{"compound": "CH3CH2OH* → CH2CH2OH* + H* step on the (111) facet of Rh precovered with 1.3 hfac per nm²", "system": "1.57 nm² cell, hfac: hexafluoroacetylacetonate", "method": "rev-vdW-DF2", "transition-state C–H bond length for the bond being broken [angstrom]": 1.55, "abs(ν_imag) at the TS, rigid slab [cm⁻¹]": 874, "net Bader charge on the adsorbate in the activated complex [e]": 0.12, "zero-point vibrational energy correction to the forward reaction barrier [eV]": -0.16}